DFT results

compound  symmetry  functional  remark  energy relative to the P3121 structure [meV/atom]
Te  Pm-3m  PET-MAD-S 1.6 (machine-learned potential)  doubtful: it includes the strain energy of another functional's geometry  17.71